Simulation summary

transition-state theory on r²SCAN+rVV10 predicts that the etch step (*O)2Si(CH3)2 + H2O(g) → (*O)2Si(CH3)(OH) + CH4(g) (H2O replacing CH3) on a-SiO2 with 4.1 Si-CH3 groups/nm² (Si center, neighbors before reaction O (1.64 Å), O (1.65 Å), C (1.84 Å) and C (1.85 Å), scission of the 1.85 Å bond, 1.45 nm² cell) (remark: this method missed its lab check on barriers; may include the release of crowding strain; one patch of a glass that a learned potential made; one site of one small amorphous model) has a log10 of the rate of crossing the barrier in s⁻¹ (from the gas at 1 Torr, per free site, 25 °C) of -27.8, a log10 of the rate of crossing the barrier in s⁻¹ (from the gas at 1 Torr, per free site, 250 °C) of -15.0, a log10 of the rate of crossing the barrier in s⁻¹ (from the gas at 1 Torr, per free site, 600 °C) of -8.1, a log10 of the rate constant of crossing the barrier in s⁻¹ (from the adsorbed state, 25 °C) of -24.2, a log10 of the rate constant of crossing the barrier in s⁻¹ (from the adsorbed state, 250 °C) of -9.2 and a log10 of the rate constant of crossing the barrier in s⁻¹ (from the adsorbed state, 600 °C) of -1.3.
transition-state theory on HSE06-D3(BJ)//r²SCAN+rVV10 predicts that the reaction S-H* + MoO2Cl2 → S-MoO2Cl* + HCl (first ligand exchange) on zinc-blende ZnS(110), with one H2S for each top Zn, a third of them split into SH and H (in-plane supercell area 1.22 nm²) (remark: r2SCAN+rVV10 missed its lab check on barriers; the reference surface relaxed to a lower form) has a log10 of the rate of crossing the barrier in s⁻¹ (from the gas at 1 Torr, per free site, 200 °C) of 2.6, a log10 of the rate of crossing the barrier in s⁻¹ (from the gas at 1 Torr, per free site, 300 °C) of 2.2, a log10 of the rate of crossing the barrier in s⁻¹ (from the gas at 1 Torr, per free site, 400 °C) of 2.0, a log10 of the rate constant of crossing the barrier in s⁻¹ (from the adsorbed state, 100 °C) of 2.9, a log10 of the rate constant of crossing the barrier in s⁻¹ (from the adsorbed state, 200 °C) of 5.0 and a log10 of the rate constant of crossing the barrier in s⁻¹ (from the adsorbed state, 300 °C) of 6.4.
transition-state theory on rev-vdW-DF2//r²SCAN+rVV10 predicts that the reaction H2(g) + Cl* → H* + HCl(g) (exchange with a surface group; the two bonds swap partners) at a surface Ge atom next to Ge on Cl-covered Si(001)-2×1 (2.36 nm² cell) (remark: not checked against measurements) has a log10 of the rate of crossing the barrier in s⁻¹ (from the gas at 1 Torr, per free site, 400 °C) of -8.8, a log10 of the rate of crossing the barrier in s⁻¹ (from the gas at 1 Torr, per free site, 600 °C) of -5.8, a log10 of the rate of crossing the barrier in s⁻¹ (from the gas at 1 Torr, per free site, 800 °C) of -3.9 and a log10 of the rate of crossing the barrier in s⁻¹ (from the gas at 1 Torr, per free site, 1000 °C) of -2.6.
transition-state theory on RPBE//r²SCAN+rVV10 gives the ligand transfer F* + Hacac → acac* + HF, which hands acac to a top Al atom (originally bonded to 2 O and 2 F) on F-covered amorphous Al2O3 (7.2 F atoms/nm²) (1.11 nm² slab cell) (remark: r2SCAN+rVV10 missed its lab check on barriers; a higher saddle may lie on the way; one patch of a glass that a learned potential made; the barrier may be largely the molecule's release from another site; the surface is metastable, as it has a lower form) a log10 of the rate of crossing the barrier in s⁻¹ (from the gas at 1 Torr, per free site, 350 °C) of -4.7, a log10 of the rate constant of crossing the barrier in s⁻¹ (from the adsorbed state, 150 °C) of -2.7, a log10 of the rate constant of crossing the barrier in s⁻¹ (from the adsorbed state, 250 °C) of 0.2 and a log10 of the rate constant of crossing the barrier in s⁻¹ (from the adsorbed state, 350 °C) of 2.2.
transition-state theory on RPBE//r²SCAN+rVV10 predicts that the reaction SiH3CH3(g) → SiH3* + CH3* (dissociative adsorption) at two neighbouring top atoms (bare Si and bare Si) on otherwise hydrogen-covered silicon (111) surface (in-plane supercell area 1.15 nm²) (remark: r2SCAN+rVV10 missed its lab check on barriers) has a log10 of the rate of crossing the barrier in s⁻¹ (from the gas at 1 Torr, per free site, 400 °C) of -7.2, a log10 of the rate of crossing the barrier in s⁻¹ (from the gas at 1 Torr, per free site, 600 °C) of -5.0, a log10 of the rate of crossing the barrier in s⁻¹ (from the gas at 1 Torr, per free site, 800 °C) of -3.7 and a log10 of the rate of crossing the barrier in s⁻¹ (from the gas at 1 Torr, per free site, 1000 °C) of -2.7.
transition-state theory on r²SCAN+rVV10 gives the etch step SF6(g) → F (on 3 Mo) + SF5 (near the surface, with no covalent bond to it), where the SF5 is held as an anion (SF6 breaking its S-F bond) on monolayer MoS2, with one top S in 16 missing (A_cell = 1.40 nm²) (remark: not checked against measurements) a log10 of the rate of crossing the barrier in s⁻¹ (from the gas at 1 Torr, per free site, 25 °C) of -6.9, a log10 of the rate of crossing the barrier in s⁻¹ (from the gas at 1 Torr, per free site, 250 °C) of -2.5, a log10 of the rate of crossing the barrier in s⁻¹ (from the gas at 1 Torr, per free site, 600 °C) of 0.2, a log10 of the rate constant of crossing the barrier in s⁻¹ (from the adsorbed state, 25 °C) of -1.2, a log10 of the rate constant of crossing the barrier in s⁻¹ (from the adsorbed state, 250 °C) of 5.0 and a log10 of the rate constant of crossing the barrier in s⁻¹ (from the adsorbed state, 600 °C) of 8.4.
transition-state theory on ωB97M-V//r²SCAN+rVV10 predicts that the reaction SiH2Cl2(g) + H* → SiH2Cl* + HCl(g) (exchange with a surface group; the two bonds swap partners) at a surface Ge atom on H-terminated Ge(001)-(2×1) (in-plane supercell area 2.56 nm²) (remark: not checked against measurements) has a log10 of the rate of crossing the barrier in s⁻¹ (from the gas at 1 Torr, per free site, 300 °C) of -11.8, a log10 of the rate of crossing the barrier in s⁻¹ (from the gas at 1 Torr, per free site, 400 °C) of -9.7, a log10 of the rate of crossing the barrier in s⁻¹ (from the gas at 1 Torr, per free site, 500 °C) of -8.1, a log10 of the rate constant of crossing the barrier in s⁻¹ (from the adsorbed state, 300 °C) of -3.6, a log10 of the rate constant of crossing the barrier in s⁻¹ (from the adsorbed state, 400 °C) of -1.2 and a log10 of the rate constant of crossing the barrier in s⁻¹ (from the adsorbed state, 500 °C) of 0.7.
transition-state theory on r²SCAN+rVV10 predicts that the reaction O-GaEt2* + H2O → O-GaEt(OH)* + C2H6 (co-reactant's ligand exchange; following O-H* + GaEt3 → O-GaEt2* + C2H6; the grafted Ga is bonded to one O and one OH of the surface) on hydroxyl-covered β-Ga2O3(010) surface bearing 5.8 terminal and 5.8 bridging OH groups nm⁻² (in-plane supercell area 1.37 nm²) (remark: this method missed its lab check on barriers; a higher saddle may lie on the way; a lower path may exist; the barrier may be largely the molecule's release from another site) has a log10 of the rate of crossing the barrier in s⁻¹ (from the gas at 1 Torr, per free site, 200 °C) of -2.6, a log10 of the rate of crossing the barrier in s⁻¹ (from the gas at 1 Torr, per free site, 300 °C) of -1.8, a log10 of the rate of crossing the barrier in s⁻¹ (from the gas at 1 Torr, per free site, 400 °C) of -1.2, a log10 of the rate constant of crossing the barrier in s⁻¹ (from the adsorbed state, 100 °C) of -4.1, a log10 of the rate constant of crossing the barrier in s⁻¹ (from the adsorbed state, 200 °C) of -0.6 and a log10 of the rate constant of crossing the barrier in s⁻¹ (from the adsorbed state, 300 °C) of 1.8.
transition-state theory on rev-vdW-DF2//r²SCAN+rVV10 predicts that the etch step CF3I(g) → CF2 (on 1 N) + F (on 1 Si) + I (on 1 Si) (CF3I breaking its C-I bond) on bare β-Si3N4(0001) (1.50 nm² cell) (remark: not checked against measurements; the surface is metastable, as it has a lower form) has a log10 of the rate of crossing the barrier in s⁻¹ (from the gas at 1 Torr, per free site, 250 °C) of -1.2, a log10 of the rate of crossing the barrier in s⁻¹ (from the gas at 1 Torr, per free site, 600 °C) of 0.0, a log10 of the rate constant of crossing the barrier in s⁻¹ (from the adsorbed state, 25 °C) of -10.5, a log10 of the rate constant of crossing the barrier in s⁻¹ (from the adsorbed state, 250 °C) of -0.4 and a log10 of the rate constant of crossing the barrier in s⁻¹ (from the adsorbed state, 600 °C) of 5.0.
transition-state theory on HSE06-D3(BJ)//r²SCAN+rVV10 gives the reaction SiH4(g) + H* → SiH3* + H2(g) (exchange with a surface group; the molecule's H atom bonds to the surface group's H atom, and the rest of the molecule stays on the surface) at a surface N atom on H-passivated GaN(000-1) (3/4 ML H, 1.05 nm² supercell) (remark: not checked against measurements) a log10 of the rate of crossing the barrier in s⁻¹ (from the gas at 1 Torr, per free site, 700 °C) of 1.7, a log10 of the rate of crossing the barrier in s⁻¹ (from the gas at 1 Torr, per free site, 900 °C) of 2.0, a log10 of the rate of crossing the barrier in s⁻¹ (from the gas at 1 Torr, per free site, 1100 °C) of 2.1, a log10 of the rate constant of crossing the barrier in s⁻¹ (from the adsorbed state, 700 °C) of 9.0, a log10 of the rate constant of crossing the barrier in s⁻¹ (from the adsorbed state, 900 °C) of 9.6 and a log10 of the rate constant of crossing the barrier in s⁻¹ (from the adsorbed state, 1100 °C) of 10.1.
transition-state theory on r²SCAN+rVV10 gives the reaction Al(CH3)3(g) + H* → Al(CH3)2* + CH4(g) (exchange with a surface group; the molecule's C atom bonds to the surface group's H atom, and the rest of the molecule stays on the surface) at a surface P atom on H-covered In0.5Ga0.5P(001)-2×2 (one H atom per surface dimer, 1.28 nm² supercell) (remark: not checked against measurements; one random arrangement of the alloy) a log10 of the rate of crossing the barrier in s⁻¹ (from the gas at 1 Torr, per free site, 400 °C) of 2.5, a log10 of the rate of crossing the barrier in s⁻¹ (from the gas at 1 Torr, per free site, 550 °C) of 2.2, a log10 of the rate of crossing the barrier in s⁻¹ (from the gas at 1 Torr, per free site, 700 °C) of 2.0, a log10 of the rate constant of crossing the barrier in s⁻¹ (from the adsorbed state, 400 °C) of 7.2, a log10 of the rate constant of crossing the barrier in s⁻¹ (from the adsorbed state, 550 °C) of 8.3 and a log10 of the rate constant of crossing the barrier in s⁻¹ (from the adsorbed state, 700 °C) of 9.1.
transition-state theory on r²SCAN+rVV10 gives the reaction SiH2Cl2(g) → SiH2Cl* + Cl* (dissociative adsorption; SiH2Cl goes to the P atom and Cl to the Si atom) at the two atoms of one dimer (bare Si and bare P) on otherwise hydrogen-covered silicon (001)-(2×1) surface (in-plane supercell area 2.36 nm²) (remark: this method missed its lab check on barriers; a barrierless path may exist) a log10 of the rate of crossing the barrier in s⁻¹ (from the gas at 1 Torr, per free site, 400 °C) of -4.2, a log10 of the rate of crossing the barrier in s⁻¹ (from the gas at 1 Torr, per free site, 600 °C) of -2.8, a log10 of the rate of crossing the barrier in s⁻¹ (from the gas at 1 Torr, per free site, 800 °C) of -1.9, a log10 of the rate of crossing the barrier in s⁻¹ (from the gas at 1 Torr, per free site, 1000 °C) of -1.2, a log10 of the rate constant of crossing the barrier in s⁻¹ (from the adsorbed state, 400 °C) of 4.5 and a log10 of the rate constant of crossing the barrier in s⁻¹ (from the adsorbed state, 600 °C) of 6.2.